Formula  Symmetry  Case  Functional  Remark  Result
cubic Nb3AsN  Pm-3m, no. 221  -  PBEsol  -  min. optical phonon freq. at Γ (imag. as negative) -39.05 1/cm
MgTi2O4  Fd-3m  -  PBEsol+DMFT  -  long-time d-shell moment in the paramagnet (maximum over sites) 0.393 μB; largest unscreened (instantaneous) d-shell local moment 1.347 μB; quasiparticle mass enhancement 1/Z 1.721
B3 magnesium selenide  -  (110)-plane biaxial strain: -1.5%  WC  -  mean atomic volume 25.8 Å3/atom
KLi2AsS4  I-42m  -  r2SCAN+D4  doubtful: it includes the strain energy of another functional's geometry  formation energy per atom -1.06 eV per atom